First-principles data

DFT-r2SCAN predicts that Ba2As6O11 (P-1) has a hole eff. mass (16° from [11$\bar{1}$]) of 4.4 m₀, a hole eff. mass (14° from [1$\bar{1}$1]) of 5.4 m₀ and a hole eff. mass (12° from [1$\bar{1}$$\bar{1}$]) of 31 m₀.